{"compound": "HgZnTe₂", "space_group": "P6₃mc, hexagonal", "method": "PBEsol", "bulk modulus B0 [GPa]": 45}